yttrium lutetium oxide (YLuO4) (C2/m, no. 12) was studied in r2SCAN+D3(BJ)-ATM (remark: doubtful: it includes the strain energy of another functional's geometry), where its excess enthalpy over a mechanical mixture of C2/m YO2 and C2/m LuO2 equals 2.491 meV per atom.